Computed values

compound, symmetry, system, functional, remark, result
tetragonal manganese iron silicide (Mn2FeSi), I4/mmm, "neutral iron vacancy (V_Fe), cell size N_atoms = 32", r2SCAN, "doubtful: the cells may differ in a second way, such as a distortion that only some of them made, so their differences needn't come from the stated change", average outward movement of the atoms coordinating the defect site -0.206 Å; maximum displacement of a host atom from its unrelaxed position 0.296 Å
AgCuZn2, R-3m, "(11-20) surface, 8.2 Å film", vdW-DF-C09, doubtful: it includes the strain energy of another functional's geometry, surface formation energy 1.68 J m-2